Calculated properties

crystal, symmetry, case, method, remark, result
Ru2PtNi, Cmmm, +2.4% biaxial strain in the (100) plane, r²SCAN, -, theoretical VBM–CBM gap 0.0 eV
Ca2S3O3, C2, -, GGA-PBEsol, doubtful: the cell and its end members may not have kept one structure, ΔE_mix vs. Aea2 CaO3 and Aea2 CaS3 -221.2 meV per atom
FeNi2Te4, C2/m, at 10 GPa, N12, -, average volume per atom 17 Å³ per atom
V3Fe, Pm-3n, -2.25% biaxial strain in the (001) plane, HSE06, without LO-TO splitting, highest Γ-point phonon frequency 390 cm-1
tetragonal SrCuO2, -, "+2.25% uniaxial strain along [100], other dimensions held", r²SCAN, -, minimum optical phonon frequency ω_min at the Γ point (imaginary modes negative) 147.9 cm-1
TiVZn4, P4/mmm, -, r²SCAN, -, average volume per atom 14 Å³ per atom
Cu2HgZrSe2Te2, Fmm2, +2% biaxial strain in the (100) plane, LDA, -, average volume per atom 26 Å³ per atom
VSi2 (vanadium disilicide), Fddd, -0.5% biaxial strain in the (100) plane, GGA-PBEsol, -, "mean density of states in a window of roughly ±0.2 eV centred on EF 0.496 states/eV per atom; E_strained − E_unstrained 0.879 meV per atom; average in-plane normal stress (+ tensile, − compressive) -2.293 GPa"